Simulation summary

| Compound | Space group | Case | Method | Surface energy γ [J/m2] |
|---|---|---|---|---|
| AlW3N5 | Pmn21 | (021) surface | r²SCAN | 2.53 |